B2GP-PLYP-D3(BJ)//ωB97X-D3(BJ) run on SiOCl + Br channel of gas-phase SiOClBr dissociation (remark: not checked against measurements) finished: BDE(0 K) = 3.56 eV
PBE0-D3(BJ)//ωB97X-D3(BJ) run on the gas-phase dissociation AsFCl2 → AsCl2 + F (remark: not checked against measurements) finished: BDE(0 K) = 4.38 eV
B2GP-PLYP-D3(BJ)//ωB97X-D3(BJ) run on gas-phase dissociation Ir(hfac)(cod) → Ir(cod) + hfac, cod: 1,5-cyclooctadiene, hfac: hexafluoroacetylacetonato (remark: not checked against measurements) finished: BDE(0 K) = 5.72 eV
r²SCAN-D4//ωB97X-D3(BJ) run on gas-phase dissociation ZnEt2(thf) → ZnEt2 + THF, thf: tetrahydrofuran (remark: not checked against measurements) finished: BDE(0 K) = 0.33 eV
CCSD(T)//ωB97X-D3(BJ) run on gas-phase dissociation AlMe2(SMe) → AlMe(SMe) + CH3 (remark: not checked against measurements) finished: BDE(0 K) = 3.50 eV
B2GP-PLYP-D3(BJ)//ωB97X-D3(BJ) run on gas-phase dissociation Ru(cod)(CO)2 → Ru(cod)(CO) + CO, cod: 1,5-cyclooctadiene (remark: not checked against measurements) finished: BDE(0 K) = 1.90 eV
r²SCAN-D4//ωB97X-D3(BJ) run on the gas-phase dissociation WF2(NH2) → WF(NH2) + F (remark: not checked against measurements; a ground state's spin is unsure) finished: BDE(0 K) = 6.16 eV
PBE0-D3(BJ)//ωB97X-D3(BJ) run on the gas-phase dissociation GeCl3(dmae) → GeCl2(dmae) + Cl, dmae: 2-dimethylaminoethoxo (remark: not checked against measurements) finished: BDE(0 K) = 3.49 eV
r²SCAN-D4//ωB97X-D3(BJ) run on gas-phase dissociation GaMe3(NMe3) → GaMe2(NMe3) + CH3 (remark: not checked against measurements) finished: BDE(0 K) = 3.07 eV
PBE0-D3(BJ)//ωB97X-D3(BJ) run on gas-phase dissociation CoCp(OH2) → Co(OH2) + Cp (remark: not checked against measurements) finished: BDE(0 K) = 3.17 eV
B2GP-PLYP-D3(BJ)//ωB97X-D3(BJ) run on the gas-phase dissociation Sb(NMe2) → Sb + NMe2 (remark: not checked against measurements; a ground state's spin is unsure) finished: BDE(0 K) = 1.90 eV
r²SCAN-D4//ωB97X-D3(BJ) run on the gas-phase dissociation FeF2(CO) → FeF(CO) + F (remark: not checked against measurements) finished: BDE(0 K) = 4.51 eV